{"compound": "the gas-phase dissociative electron attachment e⁻ + RhF6 → RhF5 + F⁻", "method": "B2GP-PLYP-D3(BJ)//ωB97X-D3(BJ)", "remark": "not checked against measurements", "thermodynamic threshold energy at 0 K [eV]": -1.18}
{"compound": "beta′-RuTa", "system": "r2SCAN structure", "method": "r²SCAN + spin-orbit coupling", "remark": "the lattice has imaginary phonons at 295 K in one or more functionals", "G/A (ballistic) across (001) [×10¹⁵ S/m²]": 1.31, "G/A (ballistic) across (100) [×10¹⁵ S/m²]": 1.05, "G/A (ballistic) across (110) [×10¹⁵ S/m²]": 1.07, "G/A (ballistic) across (101) [×10¹⁵ S/m²]": 1.25, "G/A (ballistic) across (111) [×10¹⁵ S/m²]": 1.23}
{"compound": "one W atom on free-standing pristine monolayer 1H-WS2", "method": "r²SCAN+rVV10", "remark": "this method missed its lab check; a lower state that displaces an atom of the sheet isn't counted", "binding energy at the global-minimum site with respect to the free atom, positive if bound [eV]": 1.64, "lowest-energy-site energy with respect to bulk tungsten [eV]": 6.72}
{"compound": "SiH4(ads) on bare α-phase Al2O3(0001)", "system": "coverage 0.73 per nm², reacted: split into SiH3 (on Al and O) and H (on Al), 1 Si-H bond opened", "method": "HSE06-D3//r²SCAN+rVV10", "remark": "not checked against measurements; other products may be lower", "ΔE_ads, reactive, from the gas phase (exothermic < 0) [eV]": -1.18}
{"compound": "bare Ru(0001) versus amorphous Al2O3 with 7.2 OH per nm²", "system": "initial uptake of tricarbonyl(trimethylenemethane)ruthenium after the inhibitor acetic acid (100 Pa; a layer with a one-molecule gap in each cell wherever it stays), precursor at 10 Pa", "method": "transition-state theory on rev-vdW-DF2//r²SCAN+rVV10 (no better than guessing on published processes)", "remark": "this method missed its lab check on sticking probabilities; first steps on ideal surfaces, not a film's selectivity; one patch of a glass that a learned potential made; the slab has a lower form; this approach missed its lab check on selectivity; uptake on Al2O3 is rough; uptake on Ru(0001) is rough", "decadic logarithm of the uptake rate ratio r(Ru(0001))/r(Al2O3) at 150 °C": -3.7, "decadic logarithm of the uptake rate ratio r(Ru(0001))/r(Al2O3) at 250 °C": -2.9, "decadic logarithm of the uptake rate ratio r(Ru(0001))/r(Al2O3) at 350 °C": -2.4}
{"compound": "CoCl2(10-14) + 1 CoCl2 unit", "system": "reaction Co(Me2amd)* + Cl* + H(Me2amd)(g) → Co(Me2amd)2* + HCl(g) (Me2amd = N,N'-dimethylacetamidinate) at the added Co atom (originally bonded to 4 Cl), 1.49 nm² cell", "method": "r²SCAN+rVV10", "remark": "not checked against measurements; another spin state is close in energy", "reaction energy of the ligand uptake step [eV]": -0.13}
{"compound": "rutile germania", "space_group": "P42/mnm, #136", "system": "C interstitial (C_i), in the lowest form on its migration path", "method": "PBEsol", "remark": "not checked against measurements", "minimum principal component of the elastic dipole tensor, charge state +2, Fermi level at the valence band maximum (positive for expansion) [eV]": 12.1, "P2 (principal elastic dipole components ordered P1 ≤ P2 ≤ P3, positive = expansive), q = +2, EF = E_VBM [eV]": 12.6, "highest principal component of the elastic dipole tensor, P_max (charge state +2, Fermi level at the valence band maximum, positive for expansion of the host) [eV]": 19.9}
{"compound": "elementary step CH3F* + * → CH3* + F* on Ir(211)", "method": "rev-vdW-DF2", "TS C···F distance (bond cleavage) [Å]": 2.02, "TS imaginary mode frequency with a frozen slab (absolute value) [1/cm]": 486, "q_ads(TS), net Bader charge [e]": -0.21, "zero-point energy correction to the forward activation energy [eV]": -0.10}
{"compound": "(0001) face of ruthenium with atomic oxygen adsorbed in one of every four hcp hollows (2×2 periodicity)", "system": "reaction MoO2Cl2 → MoOCl2* + O*, 1.01 nm² cell", "method": "rev-vdW-DF2//r²SCAN+rVV10", "remark": "r2SCAN+rVV10 missed its lab check on barriers; a higher saddle may lie on the way", "barrier height measured from the adsorbed state [eV]": 0.55, "TS energy relative to separated reactants [eV]": -1.42}
{"compound": "vapor-phase conversion of WOF4 and SiH2Cl2 into WOClF3 and SiH2ClF by exchange of ligands", "method": "PW6B95-D3(BJ)//ωB97X-D3(BJ)", "remark": "not checked against measurements; part of the path wasn't followed, so the barrier may be higher", "enthalpy barrier at 298 K with respect to the free reactants on the singlet potential energy surface [kJ/mol]": 44.1}
{"compound": "isolated neutral C–Y atom pair", "system": "lowest electronic state found, positive if the Y end is positive", "method": "scalar-relativistic r²SCAN", "electric dipole moment at an internuclear distance of 0.4 Å [D]": 0.07, "electric dipole moment at an internuclear distance of 0.45 Å [D]": 0.11, "electric dipole moment at an internuclear distance of 0.5 Å [D]": 0.27, "electric dipole moment at an internuclear distance of 0.6 Å [D]": -0.56, "electric dipole moment at an internuclear distance of 0.7 Å [D]": -0.87, "electric dipole moment at an internuclear distance of 0.8 Å [D]": -0.73}
{"compound": "F interstitial defect in amorphous In2O3", "system": "at a site where it rests at charge -1 as a fluoride ion, with F bonded to In at 2.24 Å, In at 2.40 Å, In at 2.41 Å, In at 2.58 Å, Fermi level at the conduction band minimum, against ½F2", "method": "r²SCAN", "remark": "a learned potential made the glass; not checked against measurements; one site in one model", "energy of formation for charge state -1 [eV]": -3.31}